DFT results

r2SCAN molecular dynamics gives the recoil ejection of S from the surface of bare zinc-blende ZnS(110) (S atom 2.05 Å below the topmost atom, with 4 S-Zn bonds to the surface, recoil along the outward surface normal, 1.22 nm² cell, 0 K) (remark: not checked against measurements) an outward kinetic energy of escaped sulfur (estimated, 10.14 eV recoil) of 0.61 eV and an outward kinetic energy of escaped sulfur (estimated, 10.57 eV recoil) of 1.43 eV.